DFT results

SrCa(CO3)2 in Pmc2_1 by DFT (r2SCAN) => one-dimensional rms displacement of Sr atoms at 0 K 0.041 Å, one-dimensional rms displacement of Ca atoms at 0 K 0.050 Å, one-dimensional rms displacement of C atoms at 0 K 0.053 Å, one-dimensional rms displacement of O atoms at 0 K 0.064 Å
Na3Ca3AlP4 in P6_3mc by DFT (r2SCAN) => one-dimensional rms displacement of Na atoms at 0 K 0.074 Å, one-dimensional rms displacement of Ca atoms at 0 K 0.055 Å, one-dimensional rms displacement of Al atoms at 0 K 0.051 Å, one-dimensional rms displacement of P atoms at 0 K 0.054 Å
palmierite-type Sr3(PO4)2 by DFT (r2SCAN) => one-dimensional rms displacement of Sr atoms at 0 K 0.042 Å, one-dimensional rms displacement of P atoms at 0 K 0.040 Å, one-dimensional rms displacement of O atoms at 0 K 0.061 Å
TaRuP in Pnma by DFT (r2SCAN) => one-dimensional rms displacement of Ta atoms at 0 K 0.029 Å, one-dimensional rms displacement of Ru atoms at 0 K 0.031 Å, one-dimensional rms displacement of P atoms at 0 K 0.041 Å
orthorhombic perovskite KCdF3 by DFT (r2SCAN) => one-dimensional rms displacement of K atoms at 0 K 0.065 Å, one-dimensional rms displacement of Cd atoms at 0 K 0.039 Å, one-dimensional rms displacement of F atoms at 0 K 0.075 Å
YCuSi in P6_3/mmc by DFT (r2SCAN) => one-dimensional rms displacement of Y atoms at 0 K 0.039 Å, one-dimensional rms displacement of Cu atoms at 0 K 0.045 Å, one-dimensional rms displacement of Si atoms at 0 K 0.050 Å
NpOCl4 in I4/m by r2SCAN+rVV10 => one-dimensional rms displacement of Np atoms at 0 K 0.033 Å, one-dimensional rms displacement of O atoms at 0 K 0.070 Å, one-dimensional rms displacement of Cl atoms at 0 K 0.068 Å
monoclinic KClO3 in P21/m by DFT (r2SCAN) => one-dimensional rms displacement of K atoms at 0 K 0.066 Å, one-dimensional rms displacement of Cl atoms at 0 K 0.058 Å, one-dimensional rms displacement of O atoms at 0 K 0.081 Å